First-principles data

ReWMoO₉ [P3m1] | optB88-vdW (remark: doubtful: the cell and its end members may not have kept one structure) | energy of mixing from W2MoO9 and Re2MoO9 in the P-3m1 structure -4.908 meV/atom